Simulation summary

compound & space group & method & remark & formation energy from the elements [eV per atom] \\
\hline
Cs3KAu2AsP & Pm & PBEsol+D3(BJ) & - & -0.47 \\
CaGeIn4S8 & R3m & DFT-HSE06 & - & -0.78 \\
hafnium tantalum carbide (HfTa3C4) & Cmmm & DFT-PBEsol & - & -0.79 \\
strontium tin sulfide (Sr2SnS4) & P21/m & DFT-PBEsol & - & -1.41 \\
Mg2Bi2S4IBr & Cm & r2SCAN+D3(BJ)-ATM & doubtful: it includes the strain energy of another functional's geometry & -1.13 \\
Hg2SiSeS3 & P1 & WC & doubtful: it includes the strain energy of another functional's geometry & -0.38 \\
silver sodium tin chloride (AgNaSn2Cl6) & R3 & DFT-PBEsol & - & -1.08 \\
Rh3Cu intermetallic & P4/mmm & DFT (LDA) & doubtful: it includes the strain energy of another functional's geometry & 0.07 \\